Calculated properties

crystal	symmetry	method	result
Tl2VI4Br2	C2/m	r2SCAN+U+rVV10	Tl-site Vzz -2.26 ×10²¹ V/m²; ηQ(Tl) 0.38; V-site Vzz 2.78 ×10²¹ V/m²; ηQ(V) 0.13; magnitude of the V quadrupole coupling constant 3.50 MHz; highest-frequency V NQR line 0.748 MHz
Sc2CoAgSn2	P3m1, No. 156	r2SCAN meta-GGA	Co-site Vzz 5.40 ×10²¹ V/m²; ηQ(Co) 0.15; magnitude of the Co quadrupole coupling constant 54.8 MHz; highest-frequency Co NQR line 11.7 MHz; Ag-site Vzz 1.62 ×10²¹ V/m²; ηQ(Ag) 0.19